Calculated properties

crystal, space group, case, functional, density of states N(E) averaged over approximately E_F ± 0.2 eV [states/eV per atom], electron spin polarization in an energy window around E_F [%], maximum local spin moment [Bohr magnetons], elastic strain energy [meV atom⁻¹], mean in-plane stress (negative in compression) [GPa]
tetranickel nitride (Ni4N), Pm-3m, "(110) biaxial strain, ε = -1%", DFT (PBEsol), 1.518, -44.54, 0.653, 2.194, -3.017